According to GGA-PBE, tetragonal MnCoO₂ [I4₁/amd, #141] has a DOS within ~0.2 eV of EF of 1.059 states/eV per atom, a spin polarization around the Fermi energy of -41.45 % and a max. atomic spin moment ms of 3.918 μ_B.

At the GGA-PBE level, tetragonal Cs₂RbI₃ [I4/mmm, #139] (uniaxially strained by +3% along [001]) shows a volume per atom of 60.5 Å^3/atom.

According to GGA-PBE, monoclinic In₃AlAs₄ [Pm, #6] has a volume per atom of 28.0 Å^3/atom.

At the GGA-PBE level, hexagonal IrPtAu₂ [P6̄m2, #187] shows a volume per atom of 16.5 Å^3/atom.

At the PET-OMAD-S (machine-learned potential) level, Ta3Nb3Ge2 [R32] (-0.75% uniaxial strain along [0001]) shows a total energy per atom referenced to zero strain of 0.444 meV/atom and a uniaxial stress σ (positive in tension) of -1.149 GPa.

According to r²SCAN, orthorhombic BaSrMn₄O₈ [Immm, #71] has a net magnetization of 0.00 Bohr magnetons per atom.

At the GGA-PBE level, a two-dimensional (2D) nanosheet of Sc₃In₂GaSe₆Te₃ (remark: doubtful) shows an electron affinity χ of 5.13 eV.

At the GGA-PBE level, monoclinic ScInN₂ [C2/m, #12] (uniaxially strained by +0.8% along [001]) shows a distance from scandium to the furthest atom in its first coordination sphere of 2.338 angstrom and a ⟨ε⊥⟩ of -0.186 %.

According to GGA-PBEsol, Sr2HfZrO6 [Pmm2] (at 3 GPa) has an electron effective mass m* of 0.56 m_0.

At the MACE-MPA-0 (machine-learned potential) level, cubic SrMgPt₆O₈ [Pm3̄, #200] shows a volume per atom of 12.5 Å^3/atom.

According to LDA, Ca2ZrSnO6 [P4/mmm] has an isotropic shear modulus μ (Hill approximation) of 89.84 GPa, an isotropic Young's modulus in the Voigt–Reuss–Hill (VRH) scheme of 230.5 GPa, an elastic stiffness c11 of 293.1 GPa, an elastic stiffness c12 of 160.2 GPa and an elastic stiffness c13 of 82.27 GPa.

At the GGA-PBEsol level, tetragonal TeMoO₆ [P4/mmm, #123] (at a pressure of 6 GPa) (remark: doubtful: the average over energy may be far from the value at the Fermi level itself, and can even change the other way) shows a DOS within ~0.2 eV of EF of 0.090 states/eV per atom.